Simulation summary

- RbCdZrF<sub>7</sub> [Cmcm, orthorhombic], (110) face, half a plane of Rb termination above F, from the bulk band edges: DFT-HSE06 electron affinity 2.05 eV
- TlFe<sub>2</sub>Se<sub>2</sub> [Cmcm, orthorhombic], (021) face, half a plane of Fe termination above Se, from the bulk band edges: DFT-HSE06 electron affinity 3.31 eV